First-principles data

Ni₃Pt₅Si₈Ge₈ in No. 139 by DFT-HSE06 (remark: doubtful: it includes the strain energy of another functional's geometry) => ΔH_mix relative to NiSiGe (P4/mmm) and PtSiGe (P4/mmm) 16.01 meV/atom